Calculated properties

Mo(110), with half a layer of O in threefold hollows (2×1), one impact of a neutral 25 eV Xe atom, incident along the normal, on a line that passes 0.97 Å from Mo 0.1 Å below the top and 1.70 Å from Mo at the top, slab at 0 K; RPBE molecular dynamics (remark: not checked against measurements; one trajectory, not a mean); final kinetic energy of the scattered Xe atom: 2.63 eV; percentage of initial kinetic energy retained by the reflected xenon: 10.5 %